First-principles data

Mn3Pb (P4mm)
functional: GGA-PBEsol
calculated band gap: 0.0 eV

Bi1 F6 Ga1 (R-3)
functional: DD-RSH-CAM
calculated band gap: 9.2 eV

NbCr2C2 (R-3m), +1.5% uniaxial strain along [1-100], other dimensions held
functional: HISS
calculated band gap: 0.0 eV

ordered MgSn<sub>0.25</sub>Ge<sub>0.75</sub>N<sub>2</sub> (P1)
functional: GGA-PBEsol
calculated band gap: 2.2 eV

Ge8 Pb1 Si3 (P3m1), +2.25% [1-100]/[11-20] shear strain
functional: vdW-DF
calculated band gap: 0.0 eV

PbCd2Te3 (Cc)
functional: r²SCAN
calculated band gap: 1.7 eV

Al2 Hg1 (Fm-3m), keeping the AuAl<sub>2</sub> lattice
functional: HSE12+SOC
calculated band gap: 0.0 eV

BeCd5Se2Te4 (P3m1)
functional: PBEsol+D3
calculated band gap: 0.2 eV